Calculated properties

Calculations on a Mn substitutional on Al (Mn_Al) (site 2 of 2) in ordered Ga0.5Al0.5N [P3m1, no. 156] (+2% equibiaxial strain parallel to (0001), Mn doping level 25%) with PBE0 yield a calculated occupied-unoccupied gap of 0.000 eV, a net spin magnetic moment per cell of 4 μ_B and a largest local spin magnetic moment μ_spin of 3.481 μ_B.

Calculations on In substituting for Hg in HgZnSTe [R3m] (1 in 7) with DFT-PBE yield a calculated occupied-unoccupied gap of 0.000 eV.